First-principles data

clean amorphous HfO2 surface, surface Hf atom (bonded to 7 O; 2.2 Å below the surface's top heavy atom; one of 2 alike)
functional: PBEsol ΔSCF on r2SCAN+rVV10 geometries
remark: its lab check passed, but had no case like this; one small patch, and a learned potential made the glass; less sure for a transition metal in a compound
Hf 4f7/2 relative binding energy (substrate line set to zero): 0.24 eV